a learned potential, on slabs that it relaxed and DFT didn't run on hexagonal Ta3InC2 [#194] finished: mean surface energy γ of the equilibrium morphology (slabs relaxed by ML force field, not by DFT) = 2.45 J m⁻², surface area share of the dominant form in the equilibrium morphology (slabs relaxed by ML potential, not DFT) = 30 %, equilibrium crystal shape (ECS) flatness (slabs relaxed by ML potential, not DFT) = 1, elongation of the Wulff construction from slabs optimized with a machine learning interatomic potential but not with DFT = 1, equilibrium morphology sphericity (slabs optimised by ML potential, not by DFT) = 0.94
a learned potential, on slabs that it relaxed and DFT didn't run on spinel Li2MgTi3O8 finished: mean surface energy γ of the equilibrium morphology (slabs relaxed by ML force field, not by DFT) = 1.23 J m⁻², surface area share of the dominant form in the equilibrium morphology (slabs relaxed by ML potential, not DFT) = 61 %, equilibrium crystal shape (ECS) flatness (slabs relaxed by ML potential, not DFT) = 1, elongation of the Wulff construction from slabs optimized with a machine learning interatomic potential but not with DFT = 1, equilibrium morphology sphericity (slabs optimised by ML potential, not by DFT) = 0.95
a learned potential, on slabs that it relaxed and DFT didn't run on tetragonal K2Ni4CuSn3 [#139] finished: mean surface energy γ of the equilibrium morphology (slabs relaxed by ML force field, not by DFT) = 0.35 J m⁻², surface area share of the dominant form in the equilibrium morphology (slabs relaxed by ML potential, not DFT) = 69 %, equilibrium crystal shape (ECS) flatness (slabs relaxed by ML potential, not DFT) = 4.24, elongation of the Wulff construction from slabs optimized with a machine learning interatomic potential but not with DFT = 1, equilibrium morphology sphericity (slabs optimised by ML potential, not by DFT) = 0.66
a learned potential, on slabs that it relaxed and DFT didn't run on orthorhombic K2Si2O5 [#72] finished: mean surface energy γ of the equilibrium morphology (slabs relaxed by ML force field, not by DFT) = 0.64 J m⁻², surface area share of the dominant form in the equilibrium morphology (slabs relaxed by ML potential, not DFT) = 52 %, equilibrium crystal shape (ECS) flatness (slabs relaxed by ML potential, not DFT) = 1.08, elongation of the Wulff construction from slabs optimized with a machine learning interatomic potential but not with DFT = 2.27, equilibrium morphology sphericity (slabs optimised by ML potential, not by DFT) = 0.83